- CaLaFeSnO6 (space group Pc), (10-1) surface: r²SCAN E_surf 1.29 J m⁻²
- MgCd2ZnSe4 (space group I-42m): r²SCAN high-frequency dielectric constant ε_∞ (r2SCAN) 5.77
- Zr6NiSn2(21-30) surface (space group P-62m, No. 189), without spin polarization: r²SCAN E_surf 1.76 J m⁻²
- Zr6RuSb2 (space group P-62m, No. 189): r²SCAN elongation of the Wulff shape 1.06, flatness of the minimum-surface-energy crystal shape 1, area fraction of the dominant facet family in the Wulff shape 45 %, surface energy weighted by Wulff facet area fractions 1.547 J m⁻², E_form (5 nm NP) -0.395 eV per atom, sphericity of the Wulff shape 0.96
- Sc8CoNi2 (space group C2/m): r2SCAN+rVV10 (remark: the magnetic order is undecided) magnetization M 0.01 Bohr magnetons per atom
- Mg2CdTe3 (space group Cc, No. 9): r2SCAN+rVV10 area fraction of the dominant facet family in the Wulff shape 33 %, sphericity of the Wulff shape 0.90
- Ba2Ca2P3 (space group C2/m, No. 12): r2SCAN+rVV10 ΔE_f -1.29 eV per atom
- RePt8Ga7Sn8 (space group F-43m, No. 216), without spin polarization: r²SCAN volume 19.9 Å^3/atom
- NbNi5Cu2 (space group I4/mmm, No. 139): r²SCAN ΔE_f -0.11 eV per atom
- RbBa2Bi5 (space group Cmc21, No. 36): r2SCAN+rVV10 ΔE_f -0.70 eV per atom
- Sb4TeS2(10-11) surface (space group R-3m, No. 166): r2SCAN+D4 workfunction 4.61 eV
- Nb4W5 (space group I4/mmm, No. 139): r²SCAN G-modulus 92 GPa, tensile modulus 246 GPa
- BaSnGeO5 (space group C2/c): r²SCAN magnetization M 0.00 Bohr magnetons per atom
- scheelite-type sodium pertechnetate (space group I41/a, No. 88): r2SCAN+rVV10 ρ 3.88 g/cm^3, decomposition energy ΔE_d (compound minus competing phases) -149 meV/atom, atomisation energy per atom 4.98 eV per atom
- silicon-I, substitutional boron: a hydrogen-like model (on r2SCAN's band mass) (remark: a hydrogen-like estimate) energy of the defect's acceptor level (E_VBM = 0) 0.05 eV, ionisation energy of the defect's deepest level with respect to the closer band edge 0.05 eV
- Zr6ON (space group R-3), neutral N vacancy, N-rich: r²SCAN ΔE_f 4.09 eV
- GdNiRh (space group Imma, No. 74): r²SCAN ρ 10.71 g/cm^3, decomposition energy ΔE_d (compound minus competing phases) 6 meV/atom, atomisation energy per atom 5.27 eV per atom, total density of states (TDOS) at E_F 0.83 per eV per atom
- ScRhZn (space group Pnma): r²SCAN B_0 126 GPa
- palladium selenite (PdSeO3) (space group P21/m, No. 11): HSE06 calculated lowest direct bandgap 3.16 eV
- Zr18B (space group R-3m): r²SCAN volume 22.8 Å^3/atom
- Cu6Ge(21-31) surface (space group R-3, No. 148): r²SCAN workfunction 4.87 eV
- YRhO3(100) surface (space group Pnma, No. 62): r²SCAN E_surf 1.83 J m⁻²
- Sr4Al6O12S (space group I-43m): HSE06 calculated lowest direct bandgap 4.45 eV, calculated band gap with SOC 4.44 eV
- NaCl-type protactinium monocarbide(100) surface: r²SCAN E_surf 1.40 J m⁻²